DFT results

Ta₃Co₅B₂ in P4/mbm, #127 by r2SCAN meta-GGA -> maximum magnetic moment on an individual atom 1.20 μB, abs(P(E_F)) 95 %
MnSbF₈ in C2, #5 by r2SCAN+U -> maximum magnetic moment on an individual atom 3.15 μB, μ_0M 0.00 T, E(lowest non-FM order) − E(FM) -1 meV per magnetic atom
lacunar spinel GaMo₄Se₈ by r2SCAN meta-GGA (remark: the magnetic order is undecided) -> maximum magnetic moment on an individual atom 0.19 μB, μ_0M 0.04 T, E(lowest non-FM order) − E(FM) 1 meV per magnetic atom
PdZrF₆ in R3̄, #148 by r2SCAN meta-GGA -> maximum magnetic moment on an individual atom 1.47 μB, μ_0M 0.00 T, E(lowest non-FM order) − E(FM) -6 meV per magnetic atom